DFT results

Compound	Symmetry	Case	Method	Remark	Result
ZrTiRe4	P63mc, No. 186	-	DFT-PBEsol	-	mean density of states in a window of roughly ±0.4 eV centred on E_F 1.030 states/eV per atom; shear modulus (VRH average) 71.71 GPa; polycrystalline Young's modulus (Hill) 197.8 GPa; maximum zone-centre vibrational frequency of the computational cell 263.4 cm^-1; mixing energy relative to ZrRe2 and TiRe2 in the P63/mmc structure 3.837 meV/atom; Poisson's ratio (Voigt–Reuss–Hill average) 0.379
NbW3Se8	Pmm2	-	GFN1-xTB (tight binding)	-	mean density of states in a window of roughly ±0.4 eV centred on E_F 0.302 states/eV per atom; shear modulus (VRH average) 32.98 GPa; polycrystalline Young's modulus (Hill) 82.13 GPa; maximum zone-centre vibrational frequency of the computational cell 303.1 cm^-1; Poisson's ratio (Voigt–Reuss–Hill average) 0.245
C49 ZrSi2	-	neutral boron interstitial (B_i), 30-atom cell	DFT-r2SCAN	-	mean density of states in a window of roughly ±0.4 eV centred on E_F 0.349 states/eV per atom
NaIn3	Fm-3m, No. 225	-	DFT-PBE	doubtful	mean density of states in a window of roughly ±0.4 eV centred on E_F 0.333 states/eV per atom
NaAu2	Fd-3m, No. 227	-	DFT-PBEsol	doubtful: the k-mesh, or the interpolation on it, may be too coarse	mean density of states in a window of roughly ±0.4 eV centred on E_F 0.257 states/eV per atom
TiNiSi4	R-3m, No. 166	silicon-site germanium (Ge_Si) (7-fold site), 1 in 16	DFT-PBEsol	-	mean density of states in a window of roughly ±0.4 eV centred on E_F 0.354 states/eV per atom
Pd4Te5Se3	R3	-	DFT-r2SCAN	-	mean density of states in a window of roughly ±0.4 eV centred on E_F 0.549 states/eV per atom; mixing energy relative to PdTe2 and PdSe2 in the Pa-3 structure 5.346 meV/atom
SnGe	Pmma, No. 51	tin-site indium (In_Sn), 12.5% In	DFT-PBEsol	-	mean density of states in a window of roughly ±0.4 eV centred on E_F 0.191 states/eV per atom
BaPbBiSbS6	Cm, No. 8	-	DFT-PBE	-	mean density of states in a window of roughly ±0.4 eV centred on E_F 0.260 states/eV per atom
WSiGe	Pmmn	-	DFT (LDA)	-	mean density of states in a window of roughly ±0.4 eV centred on E_F 0.205 states/eV per atom
MgPt2In3	R3m, No. 160	platinum-site gold (Au_Pt) (next to 5 In and 3 Mg), 1 in 8	DFT-PBE	-	mean density of states in a window of roughly ±0.4 eV centred on E_F 0.384 states/eV per atom
Ta3V	P2/m, No. 10	neutral antisite vanadium on the tantalum sublattice (14-fold site), under -0.8% of biaxial strain in the (001) plane ({211} on the underlying cubic axes), 32-atom cell	DFT-PBEsol	-	mean density of states in a window of roughly ±0.4 eV centred on E_F 1.398 states/eV per atom